DFT results

compound	system	method	remark	result
Al(CH3)F2 on Mo(110)	-	optB88-vdW//rev-vdW-DF2	the same calculation in rev-vdW-DF2 missed its lab check; some starts fell apart, so it may be short-lived	adsorption energy (negative if bound) -1.85 eV; formation energy (against Al(s), CH4(g), HF(g) and H2(g)) -4.20 eV
RhCl3 adsorbed on Si-terminated MnP-type RhSi(011) (axes b < a < c) precovered with 3.8 N(CH3)2 per nm²	periodic surface cell of 1.58 square nanometres	optB88-vdW//rev-vdW-DF2	the same calculation in rev-vdW-DF2 missed its lab check on clean surfaces; the layer rearranges into a higher form than its reference, and a lower one may exist; an adsorbed state may be short-lived; it may split as it lands	adsorption energy (negative if bound) -4.52 eV; change in adsorption energy from the clean surface (positive if weaker) 0.32 eV
ZrCl4 on clean In0.5Ga0.5As(110)	not dissociated, surface concentration 0.69E14 cm-2	rev-vdW-DF2//r2SCAN+rVV10	the same calculation in r2SCAN+rVV10 missed its lab check; the alloy is an ordered stand-in	adsorption energy (negative if bound) -1.01 eV
BuSH adsorbed on a free monolayer of MoS2	coverage 0.72 per nm², intact	RPBE-D3//r2SCAN+rVV10	not checked against measurements	adsorption energy (negative if bound) -0.54 eV